Computed values

Q: What does HSEsol give for CdZn7Se2Te6 in Pmm2 (+1.6% biaxial strain in the (010) plane, other dimensions held)?
A: The theoretical E_gap is 1.62 eV.

Q: What does LDA+SOC give for Ge3S2Se2Te2 in P3m1, trigonal?
A: The theoretical E_gap is 0.00 eV.

Q: What does HSE give for SnGe2 in P-3m1, trigonal?
A: The theoretical E_gap is 0.00 eV.

Q: What does HSE give for scheelite lutetium orthovanadate?
A: The theoretical E_gap is 4.18 eV.
Experiment gives LuVO4 (I41/amd) a band gap of 3.8 eV (single crystal).

Q: What does r²SCAN give for ScNb3Zr2 in P-62m, hexagonal?
A: The theoretical E_gap is 0.00 eV.

Q: What does MS2 give for Ta2Al3 in Fdd2, orthorhombic?
A: The theoretical E_gap is 0.00 eV.

Q: What does HSE give for ordered AgBr0.2I0.8 in I4/mmm, tetragonal ((110) in-plane biaxial strain of -1%)?
A: The theoretical E_gap is 1.83 eV.

Task: estimate the GGA-PBEsol result for PbGe in Pmm2 (on the lattice of SnGe).
Answer: theoretical E_gap 0.00 eV

Q: What does DFT-LDA give for PbGe5SiC in Pmm2?
A: The theoretical E_gap is 0.00 eV.

Task: estimate the HSE result for orthorhombic tridymite (silica) in C2221, orthorhombic.
Answer: theoretical E_gap 7.38 eV
In the lab, SiO2 (phase not stated) shows a band gap of 9.0 eV (300 K).

Task: estimate the r²SCAN result for Ga2AlPSb2 in I-4m2, tetragonal (keeping the Ga2AlAsSb2 lattice).
Answer: theoretical E_gap 0.00 eV

Q: What does DD-r2SCANH give for CaInAlTe4 in P4/nbm?
A: The theoretical E_gap is 1.43 eV.

Q: What does HSE give for Sr3S2Te in P-3m1, trigonal (keeping the Ba3S2Te lattice)?
A: The theoretical E_gap is 2.68 eV.

Q: What does DFT-LDA give for HfAu in P4/nmm, tetragonal?
A: The theoretical E_gap is 0.00 eV.

Task: estimate the mBJ result for CdHgS2 in Cm (on the lattice of MgHgS2).
Answer: theoretical E_gap 1.60 eV

Task: estimate the HSE result for CaMn2NP in Cmcm, orthorhombic.
Answer: theoretical E_gap 0.00 eV